1. LaOs2Si2 [I4/mmm]: PBE shear elastic modulus 80 GPa, Young's modulus 201 GPa
2. NaCrTiO4 [Pmma]: r2SCAN shear elastic modulus 49 GPa, Young's modulus 125 GPa
3. TaCo3B2 [Cmmm], non-spin-polarized: PBE shear elastic modulus 156 GPa, Young's modulus 395 GPa
4. SrCa2Ga6 [P6/mmm]: r2SCAN shear elastic modulus 35 GPa, Young's modulus 86 GPa
5. NaBH4 [F-43m]: PBE shear elastic modulus 6.8 GPa, Young's modulus 18 GPa
6. Ta4VSb4 [I4/m]: r2SCAN shear elastic modulus 44.5 GPa, Young's modulus 115 GPa
7. TlSnF3 [P1]: r2SCAN+rVV10 shear elastic modulus 6 GPa, Young's modulus 16 GPa
8. ordered Hg0.5Cd0.5Se [P-4m2]: r2SCAN shear elastic modulus 14 GPa, Young's modulus 39 GPa
9. GdPdPb [P-62m]: r2SCAN shear elastic modulus 33 GPa, Young's modulus 89 GPa
10. MgSn2F6 [P2_1/c]: r2SCAN shear elastic modulus 7.8 GPa, Young's modulus 18.7 GPa
11. OsAu2Be3 [P4/mmm]: r2SCAN shear elastic modulus 67 GPa, Young's modulus 179 GPa
12. Rb4Cu4Br8Cl3 [P4/mmm], non-spin-polarized: r2SCAN+rVV10 shear elastic modulus 15.7 GPa, Young's modulus 41 GPa
13. Li3Sc2Mg2B2 [P-6m2]: r2SCAN shear elastic modulus 25 GPa, Young's modulus 63 GPa
14. MoCrC2 [P-6m2]: PBE shear elastic modulus 235 GPa, Young's modulus 573 GPa
15. KSnI3 [Cmcm]: r2SCAN shear elastic modulus 7 GPa, Young's modulus 18 GPa
16. Rb2LiLaBr6 [Fm-3m]: r2SCAN shear elastic modulus 8 GPa, Young's modulus 21 GPa
17. GdCuAl3 [I4mm]: r2SCAN shear elastic modulus 55.2 GPa, Young's modulus 138 GPa
18. Y2TlN [P6_3/mmc]: r2SCAN shear elastic modulus 53 GPa, Young's modulus 133 GPa
19. Cs2Nb3Tc3S6 [Pm]: r2SCAN+rVV10 shear elastic modulus 19 GPa, Young's modulus 50 GPa
20. ZrTi2 [P6/mmm]: r2SCAN shear elastic modulus 58 GPa, Young's modulus 145 GPa
21. ZrPtAl [Pnma]: r2SCAN shear elastic modulus 63 GPa, Young's modulus 168 GPa
22. LiLuZnP2 [P3m1]: r2SCAN shear elastic modulus 63 GPa, Young's modulus 150 GPa
23. Er2Al3C4 [P6_3/mmc]: r2SCAN shear elastic modulus 120.7 GPa, Young's modulus 291 GPa
24. NiHf2N2 [I4/mmm]: r2SCAN shear elastic modulus 152 GPa, Young's modulus 381 GPa